When a (1 0 0)-oriented InV2O5 surface (space group Cmcm) is calculated with r2SCAN, the workfunction is 4.2 eV.